DFT results

When SrCuYSe3 in P21/m is calculated with PBEsol (remark: doubtful), the directionally averaged hole effective mass (harmonic mean) is 0.720 m₀.

We ran PBEsol on CsRb2LuI6 in R3 (remark: doubtful) and found that its directionally averaged hole effective mass (harmonic mean) is 5.082 m₀.

When O8Ta2W in Cm is calculated with MS-PBEl, the directionally averaged hole effective mass (harmonic mean) is 2.540 m₀.

When AsGaS4 in I-4 is calculated with TM (remark: doubtful), the directionally averaged hole effective mass (harmonic mean) is 0.589 m₀.

When sodium tetraiodoaluminate in I-4 is calculated with r²SCAN, the directionally averaged hole effective mass (harmonic mean) is 2.136 m₀.

When Br2ClHRb4 in P2/m is calculated with SOGGA (remark: doubtful), the directionally averaged hole effective mass (harmonic mean) is 4.003 m₀.

When Na2PbI4 in Cmmm is calculated with r²SCAN (remark: doubtful), the directionally averaged hole effective mass (harmonic mean) is 1.029 m₀.

We ran PBEsol on GeMg4S2Te3 in Cm and found that its directionally averaged hole effective mass (harmonic mean) is 0.165 m₀.

We ran TASK on ordered ZnS0.4Se0.2Te0.4 in Cm (remark: doubtful) and found that its directionally averaged hole effective mass (harmonic mean) is 0.359 m₀.

When Au2S3Si in Cc is calculated with r²SCAN+rVV10, the directionally averaged hole effective mass (harmonic mean) is 0.620 m₀.

When ordered In0.5Al0.5Se in P-1 is calculated with r²SCAN, the directionally averaged hole effective mass (harmonic mean) is 0.390 m₀, the G_VRH is 9.96 GPa, the polycrystalline Young's modulus (Hill) is 25.01 GPa, the Poisson's ratio (Hill) is 0.255, the polycrystalline longitudinal elastic wave velocity vl is 2.616 km s⁻¹ and the shear sound speed (polycrystalline) is 1.500 km s⁻¹.

When NaO9Rb2Ta3 in P-3m1 is calculated with r²SCAN+D3(BJ)-ATM (remark: doubtful), the directionally averaged hole effective mass (harmonic mean) is 1.496 m₀.

We ran MVS on magnesium metasilicate in R3c and found that its directionally averaged hole effective mass (harmonic mean) is 1.804 m₀.

When HfO8PbZr2 in I-42m is calculated with r²SCAN (remark: doubtful: two programs disagree under PBEsol), the directionally averaged hole effective mass (harmonic mean) is 3.616 m₀.

We ran MS0 on ordered Sn0.3Ge0.1Si0.6 in R3m and found that its directionally averaged hole effective mass (harmonic mean) is 0.169 m₀.

When Bi2ClInSe3Te in Cm is calculated with PBEsol, the directionally averaged hole effective mass (harmonic mean) is 0.387 m₀, the G_VRH is 14.00 GPa, the polycrystalline Young's modulus (Hill) is 35.64 GPa, the Γ-point frequency of the computational cell's topmost phonon branch is 195.3 cm⁻¹, the Poisson's ratio (Hill) is 0.273 and the polycrystalline longitudinal elastic wave velocity vl is 2.520 km s⁻¹.

We ran rMGGAC on As2OSSe in P1 and found that its directionally averaged hole effective mass (harmonic mean) is 0.482 m₀.

When ordered Hf2Ni2Al0.5Ga0.5Sb in I-4 is calculated with PBEsol, the directionally averaged hole effective mass (harmonic mean) is 0.840 m₀, the G_VRH is 84.20 GPa, the polycrystalline Young's modulus (Hill) is 211.0 GPa, the Γ-point frequency of the computational cell's topmost phonon branch is 324.1 cm⁻¹, the E_mix (ref. Hf2Ni2AlSb and Hf2Ni2GaSb, both I-42d) is 0.263 meV per atom and the Poisson's ratio (Hill) is 0.253.

We ran LDA on AgAs2CdLa in P3m1 (remark: doubtful: the gap is so narrow that the bands may be inverted) and found that its directionally averaged hole effective mass (harmonic mean) is 0.075 m₀.

When Ba2CdF2Te2 in P-4m2 is calculated with r²SCAN, the directionally averaged hole effective mass (harmonic mean) is 0.719 m₀.

We ran r²SCAN on Al2As2Ga3InP4 in Cm and found that its directionally averaged hole effective mass (harmonic mean) is 0.239 m₀, its Γ-point frequency of the computational cell's topmost phonon branch is 439.2 cm⁻¹ and its E_mix (ref. Ga2AlP2As and In2AlP2As, both Cm) is 11.79 meV per atom.

When La2TaNbS8 in C2 is calculated with PBEsol (remark: doubtful), the directionally averaged hole effective mass (harmonic mean) is 0.410 m₀.

We ran r²SCAN+SOC on Hg3Mg3S4Se2 in Cm and found that its directionally averaged hole effective mass (harmonic mean) is 0.439 m₀.

When HgRbS2Tl in P2/c is calculated with PBEsol (remark: doubtful), the directionally averaged hole effective mass (harmonic mean) is 0.771 m₀.

When ordered Zn0.25Hg0.75S0.5Se0.5 in C2 is calculated with HSE06, the directionally averaged hole effective mass (harmonic mean) is 0.150 m₀ and the E_mix (ref. Hg2SSe and Zn2SSe, both I-42d) is 4.184 meV per atom.

We ran TASK on HNSr in I4mm (remark: doubtful) and found that its directionally averaged hole effective mass (harmonic mean) is 0.997 m₀.

When RbKTl2Br4 in P2/m is calculated with PBEsol (remark: doubtful), the directionally averaged hole effective mass (harmonic mean) is 1.097 m₀.

When Ca2F2Li2SeTe in P4mm is calculated with r²SCAN (remark: doubtful), the directionally averaged hole effective mass (harmonic mean) is 0.619 m₀.

When Ba4Si2Se3S5 in P1 is calculated with rev-vdW-DF2 (remark: doubtful), the directionally averaged hole effective mass (harmonic mean) is 0.552 m₀.

When AgBi2K2Rb3 in R-3m is calculated with r²SCAN+SOC (remark: doubtful: the gap is so narrow that the bands may be inverted), the directionally averaged hole effective mass (harmonic mean) is 0.649 m₀.

When ordered MgS0.25Se0.25Te0.5 in P3m1 is calculated with r²SCAN, the directionally averaged hole effective mass (harmonic mean) is 0.555 m₀.

We ran r²SCAN on Al2As3In in Pmn21 and found that its directionally averaged hole effective mass (harmonic mean) is 0.362 m₀, its G_VRH is 39.14 GPa, its polycrystalline Young's modulus (Hill) is 98.86 GPa, its Poisson's ratio (Hill) is 0.263 and its calculated Vickers hardness (empirical relation) is 5.909 GPa.